crystal; symmetry; case; theory; result
Aurivillius-phase SrBi2Ta2O9; Cmc21; interstitial B; DFT-r2SCAN; "boron Bader net charge at a total defect charge of +3 2.39 e; boron Bader net charge at a total defect charge of +1 1.85 e"
As2Se3; C2/m, no. 12; point defect B_Se, on the 4i site with 3 As neighbours at a mean 2.64 Å; r2SCAN+rVV10; "boron Bader net charge at a total defect charge of +3 0.53 e; boron Bader net charge at a total defect charge of +1 0.38 e; boron Bader net charge at a total defect charge of -3 -0.10 e"
MgZnO2; Pmc2_1, no. 26; point defect B_Mg, an ordered alloy; DFT-r2SCAN; boron Bader net charge at a total defect charge of +1 2.41 e